DFT results

At the DFT (r2SCAN) level, intermetallic Pd₃In [Pm-3m] (remark: not checked against measurements) shows an open-sheet share of the Fermi surface area of 84 %, a relative Fermi surface area of closed hole-like pockets of 12 % and a closed electron pockets, proportion of FS area of 3 %.
At the harmonic transition-state theory on r2SCAN+rVV10//rev-vdW-DF2 level, the loss of one O atom from adsorbed MoOCl₄ to the Mo(110) surface, leaving MoCl₄* and O*, at a NH precoverage of 10.7 per nm² (1.12 nm² cell) (remark: the same calculation in rev-vdW-DF2 missed its lab check on clean surfaces' barriers; the layer rearranges into a higher form than its reference, and a lower one may exist; may be too fast, as any rise to the separated fragments isn't counted) shows a log10 of the forward rate constant in s⁻¹ at 200 °C of 7.0, a log10 of the forward rate constant in s⁻¹ at 300 °C of 8.0, a log10 of the forward rate constant in s⁻¹ at 400 °C of 8.8 and a decadic logarithm of the reactive sticking coefficient at 300 °C in the absence of blocking by the layer of 0.0.